Computed values

| Formula | Space group | System | measured | Method | Result |
|---|---|---|---|---|---|
| InVC2 | P3m1 | -2% uniaxial strain along [0001] | - | PET-MAD-S 1.6 (machine-learned potential) | cell volume per atom 13.6 Å³ per atom |
| Sn2SiGe3 | Imm2 | ε_biax = +1% in the (001) plane | - | DFT-PBEsol | lattice constant a 4.213 Å; length of lattice vector b 4.233 Å; length of lattice vector c 17.71 Å; density ρ 5.084 g/cm³; avg. NN distance rNN 2.531 Å; shortest center-to-vertex distance in the Ge coordination polyhedron 2.474 Å |
| Mg3Zn5O8 | P3m1 | P3m1 ordering, 25% unlike pairs | - | DFT-PBEsol | density ρ 4.633 g/cm³; avg. NN distance rNN 1.971 Å; lattice constant a 3.254 Å; length of lattice vector c 20.63 Å |
| In4TeSe2S | P3m1 | uniaxial [1-100] strain of -3.6% | - | PBE+D3(BJ) | cell volume per atom 29.4 Å³ per atom |
| MgSnO2 | Imma | uniaxial [010] strain of +0.5% | - | PBE+D3(BJ) | cell volume per atom 16.4 Å³ per atom |
| Ga4Te2SeS | P3m1 | - | - | PET-OMAD-S+D3(BJ) (machine-learned potential) | cell volume per atom 24.5 Å³ per atom |
| HfTi2VO8 | Cm | ε_biax = -1.5% in the (001) plane | - | PBE+U | highest spin moment of any atom 1.018 Bohr magnetons |
| Ba4Mg2P3Cl3 | C2/m | - | - | DFT-PBEsol | cell volume per atom 31.2 Å³ per atom |
| EuSnN2 | P3m1 | - | - | MACE-MPA-0 (machine-learned potential) | heat of formation -0.28 eV atom⁻¹ |
| FeHfO3 | R-3 | - | - | DFT-PBE | stiffness matrix element C44 8.29 GPa; highest spin moment of any atom 3.406 Bohr magnetons; Poisson's ratio (Hill) 0.421 |
| W5Mo3 | P2 | +1.12% shear strain between [001] and [010] | - | DFT (r2SCAN) | avg. NN distance rNN 2.728 Å; shortest center-to-vertex distance in the Mo coordination polyhedron 2.725 Å; longest Mo–X distance (X = first-shell neighbor) 2.756 Å |
| anatase HfO2 | I41/amd | ε_biax = -1% in the (001) plane | HfO2 (phase not stated): band gap = 6.0 eV (gate dielectric) | PBE0@PBE | calculated energy gap 7.10 eV |